MS-B86bl predicts that Al2Ir3Mo in P4/mmm has a density of states within about 0.2 eV of the Fermi level of 0.260 states/eV per atom.

r²SCAN predicts that the (100) surface of ZrTiSi in P4/nmm (9.4 Å film) has a density of states within about 0.2 eV of the Fermi level of 1.086 states/eV per atom.

LDA gives a (110)-oriented FeMn2As surface in F-43m (film 4.0 angstroms in thickness) a density of states within about 0.2 eV of the Fermi level of 0.850 states/eV per atom, a spin polarisation near the Fermi level of -10.41 % and a largest spin moment on one atom of 4.043 μB.

PBEsol predicts that a (001)-oriented In2NiCa surface in Cmcm (film 15.0 angstroms in thickness) has a density of states within about 0.2 eV of the Fermi level of 0.615 states/eV per atom.

SOGGA gives SnCuPd4 in C2/m a density of states within about 0.2 eV of the Fermi level of 0.434 states/eV per atom.

PBEsol+U+SOC gives a (110)-oriented ZnAgGd2 surface in P4/mmm (film 7.6 angstroms in thickness) a density of states within about 0.2 eV of the Fermi level of 1.022 states/eV per atom, a largest spin moment on one atom of 7.034 μB and a largest orbital moment on one atom, in size of 0.011 μB.

PBEsol predicts that a (110)-oriented Ti2CrTe4 surface in C2/m (film 10.8 angstroms in thickness) has a density of states within about 0.2 eV of the Fermi level of 0.680 states/eV per atom, a spin polarisation near the Fermi level of 22.75 % and a largest spin moment on one atom of 3.398 μB.

HSE12 predicts that Mo4Ta5 in I4/mmm has a density of states within about 0.2 eV of the Fermi level of 0.520 states/eV per atom.

mBEEF predicts that the (100) surface of In2Te in C2/m (12.5 Å film) has a density of states within about 0.2 eV of the Fermi level of 0.223 states/eV per atom.

r²SCAN+rVV10 gives a (001)-oriented CrHf2N3 surface in I4/mmm (film 6.6 angstroms in thickness) a density of states within about 0.2 eV of the Fermi level of 0.264 states/eV per atom, a spin polarisation near the Fermi level of 8.14 % and a largest spin moment on one atom of 3.127 μB.

HSE06 gives a film with its surfaces parallel to the (11-20) planes of AgBa2Si (ca. 9 Å thick, in the ordered crystal's own setting) (remark: doubtful: a missing or small moment may come from starting with too little spin, or none) a density of states within about 0.2 eV of the Fermi level of 0.495 states/eV per atom.

LDA gives a (100)-oriented Co2CaSiP surface in I4mm (film 3.8 angstroms in thickness) a density of states within about 0.2 eV of the Fermi level of 0.749 states/eV per atom.

r²SCAN predicts that a (010)-oriented Ag2Te3 surface in Immm (film 4.3 angstroms in thickness) has a density of states within about 0.2 eV of the Fermi level of 0.456 states/eV per atom.

PBEsol predicts that the (0001) surface of MgAg3In3 in R-3 (11.1 Å film) (remark: doubtful) has a density of states within about 0.2 eV of the Fermi level of 0.365 states/eV per atom.

r²SCAN predicts that a (10-10)-oriented BiLa2S surface in R-3m (film 7.6 angstroms in thickness) has a density of states within about 0.2 eV of the Fermi level of 0.724 states/eV per atom.

r²SCAN gives CrAg2Br6 in R-3 a density of states within about 0.2 eV of the Fermi level of 0.742 states/eV per atom, a spin polarisation near the Fermi level of 65.37 % and a largest spin moment on one atom of 3.043 μB.

SCAN+rVV10 predicts that a (101)-oriented Bi3Sr4Ba2O2 surface in I4/mmm (film 14.9 angstroms in thickness) has a density of states within about 0.2 eV of the Fermi level of 0.571 states/eV per atom.

WC gives a (0001)-oriented In2Pd2Sc surface in P-3m1 (film 5.5 angstroms in thickness) (remark: doubtful) a density of states within about 0.2 eV of the Fermi level of 0.540 states/eV per atom.

rVV10 gives a two-dimensional (2D) nanosheet of SnHfSSe3 in Pm (1L nanosheet) a density of states within about 0.2 eV of the Fermi level of 0.193 states/eV per atom.

HSE06 predicts that the (100) surface of YScNi2Zn in Imm2 (10.3 Å film) has a density of states within about 0.2 eV of the Fermi level of 0.460 states/eV per atom.

TM gives a film with its surfaces parallel to the (110) planes of NbTi2Sb (film thickness ~10 Å, plane indexed on the ordered lattice, Bi replacing the outermost Sb atoms) a density of states within about 0.2 eV of the Fermi level of 0.908 states/eV per atom.

r²SCAN predicts that a (110)-oriented Ru2MoHf3 surface in P4/mmm (film 11.4 angstroms in thickness) has a density of states within about 0.2 eV of the Fermi level of 0.897 states/eV per atom.

r²SCAN gives the (0001) surface of Ir2CoAl4 in R-3m (6.6 Å film) a density of states within about 0.2 eV of the Fermi level of 0.528 states/eV per atom.

PBEsol gives La5PSb4 in I4/mmm a density of states within about 0.2 eV of the Fermi level of 0.138 states/eV per atom, a shear modulus (Hill average) of 32.96 GPa, a Young's modulus (Hill average) of 83.51 GPa, an elastic constant C11 of 101.3 GPa, an elastic constant C12 of 60.88 GPa and an elastic constant C13 of 15.82 GPa.

HSEsol predicts that a (001)-oriented Ga2Ti surface in I41/amd (film 6.0 angstroms in thickness) (remark: doubtful) has a density of states within about 0.2 eV of the Fermi level of 0.377 states/eV per atom.

LDA predicts that a film with its surfaces parallel to the (111) planes of vanadium (V) (~8 Å thick, outermost V replaced by Ta) has a density of states within about 0.2 eV of the Fermi level of 1.472 states/eV per atom.

r²SCAN+D3(BJ)-ATM gives a (101)-oriented SnGaMg4 surface in P4/mmm (film 15.2 angstroms in thickness) (remark: doubtful) a density of states within about 0.2 eV of the Fermi level of 0.362 states/eV per atom.

vdW-DF3-opt2 gives a film with its surfaces parallel to the (001) planes of WTa2 (~10 Å thick, outermost Ta replaced by Nb) a density of states within about 0.2 eV of the Fermi level of 1.151 states/eV per atom.

PBEsol predicts that a (101)-oriented Fe2BaSe4 surface in I4/m (film 8.6 angstroms in thickness) (remark: not the ground state; doubtful) has a density of states within about 0.2 eV of the Fermi level of 0.936 states/eV per atom.

r²SCAN predicts that a film with its surfaces parallel to the (010) planes of Zr2O (~8 Å thick, outermost Zr replaced by Sn) has a density of states within about 0.2 eV of the Fermi level of 0.467 states/eV per atom.

r²SCAN+SOC predicts that the (001) surface of Nb8Pd in Fmmm (20.6 Å film) has a density of states within about 0.2 eV of the Fermi level of 1.015 states/eV per atom.

r²SCAN-L predicts that NiTa2S4 in P-3m1 has a density of states within about 0.2 eV of the Fermi level of 0.432 states/eV per atom, a spin polarisation near the Fermi level of -4.39 % and a largest spin moment on one atom of 0.839 μB.